Computed values

[DFT (r2SCAN)] Ti3C2Ge MAX phase: mean atomic volume = 12.3 Å^3/atom